First-principles data

crystal, symmetry, case, method, remark, result
rhombohedral FeCrY2, "R3m, No. 160", "nickel-for-chromium substitution, 1 of 7 replaced", LDA, -, density of states within about 0.4 eV of the Fermi level 1.209 states/eV per atom
tetragonal GaMnGe, "P4/nmm, No. 129", "rhodium-for-manganese substitution, 1 of 8 replaced", SOGGA, -, density of states within about 0.4 eV of the Fermi level 0.574 states/eV per atom; spin polarisation near the Fermi level -38.91 %; net spin moment of the cell 11.11 μB; largest spin moment on one atom 1.837 μB
TiNb2Ru6Al3, I4/mmm, -, r2SCAN, -, density of states within about 0.4 eV of the Fermi level 0.475 states/eV per atom
monoclinic WMoNb2Se8, "Pm, No. 6", -, optB88-vdW, -, density of states within about 0.4 eV of the Fermi level 0.416 states/eV per atom
monoclinic Zn4Ag2Sc8MgLi, "P2/m, No. 10", -, BEEF-vdW, -, density of states within about 0.4 eV of the Fermi level 1.022 states/eV per atom
tetragonal AuPtRhTi, "I-4m2, No. 119", -, PBEsol, -, density of states within about 0.4 eV of the Fermi level 0.633 states/eV per atom
monoclinic Nb2Ti8C7N, "Cc, No. 9", distant dopant pair, r2SCAN, -, density of states within about 0.4 eV of the Fermi level 0.359 states/eV per atom; interaction energy of the pair (negative for attraction) -0.022 eV
tetragonal Al2Ir2Mn3Ti, "P-4m2, No. 115", "cobalt-for-manganese substitution (14-fold site), 1 of 12 replaced", r2SCAN, doubtful, density of states within about 0.4 eV of the Fermi level 0.666 states/eV per atom; spin polarisation near the Fermi level -44.79 %; net spin moment of the cell 36.3 μB; largest spin moment on one atom 3.499 μB
orthorhombic MoW2SnS8, "Pmm2, No. 25", -, GFN1-xTB (tight binding), doubtful: it relaxed to a cell whose proportions differ from the given one's by over 8%, density of states within about 0.4 eV of the Fermi level 0.138 states/eV per atom
tetragonal Al8RhY2, "P4/mmm, No. 123", -, r²SCAN+D3(BJ)-ATM, -, density of states within about 0.4 eV of the Fermi level 0.285 states/eV per atom
LaNi2Al3, P6/mmm, "neutral Ni-on-Al antisite, 36-atom cell", LDA, -, density of states within about 0.4 eV of the Fermi level 0.673 states/eV per atom
rhombohedral Sc8C3O, "R-3m, No. 166", "indium-for-scandium substitution (next to 3 C), 1 of 16 replaced", PBEsol, -, density of states within about 0.4 eV of the Fermi level 0.712 states/eV per atom